Calculated properties

Formula, Symmetry, Theory, Result
orthorhombic Er2 Ru2 Sn1, No. 65, r2SCAN, density 9.87 g/cm³; energy above competing phases 87 meV/atom; states at Fermi level 0.58 per eV per atom
tetragonal Br4 Cs2 Mg1, No. 139, r²SCAN+rVV10, formation energy -1.94 eV per atom